Calculations on a neutral Ni vacancy defect (v$_{\mathrm{Ni}}$) in titanium cobalt nickel silicide (TiCo$_2$NiSi$_5$) (space group P3m1) (cell size N$_{atoms}$ = 36) with r2SCAN meta-GGA yield a density of states within about 0.4 eV of the Fermi level of 0.366 states/eV per atom.
With r2SCAN+SOC, we obtain for Sc$_4$AgAl$_3$ intermetallic (space group Pmmm) a density of states within about 0.4 eV of the Fermi level of 0.626 states/eV per atom.
With mBEEF, we obtain for Nb$_6$FeSn$_2$ intermetallic (space group P31m) a density of states within about 0.4 eV of the Fermi level of 0.735 states/eV per atom.
Calculations on substitutional N on the O site (N$_{\mathrm{O}}$) in pyrite IrO$_2$ (1/16 substitution) with DFT-LDA yield a density of states within about 0.4 eV of the Fermi level of 0.558 states/eV per atom.